| crystal | symmetry | functional | remark | net spin moment [μ_B/atom] |
|---|---|---|---|---|
| Al2CaSi2 | I4/mmm, No. 139 | r²SCAN | - | 0.0 |
| ZnMg5O6 | C2/m, No. 12 | HSE | - | 0.0 |
| LiNaTe | P4/nmm, No. 129 | r2SCAN+rVV10 | - | 0.0 |
| PdZrSb | F-43m, No. 216 | r²SCAN | - | 0.0 |
| Sr2CdTeO6 | Fm-3m | r2SCAN+rVV10 | - | 0.0 |
| MgGd2BaO5 | Immm, No. 71 | r²SCAN | - | 0.0 |
| CrIn2Te4 | P-3m1, No. 164 | optB86b-vdW | the magnetic order is undecided | 0.5 |
| ScHo3O6 | R-3, No. 148 | r²SCAN | 4f moments left out | 0.0 |
| AlN | F-43m | r²SCAN | - | 0.0 |
| Sb2Se2S | R3m | rev-vdW-DF2 | - | 0.0 |
| orthorhombic Ti2La2O7 | Cmc2_1, No. 36 | r²SCAN | - | 0.0 |
| ScLuSiO5 | C2/c, No. 15 | r²SCAN | - | 0.0 |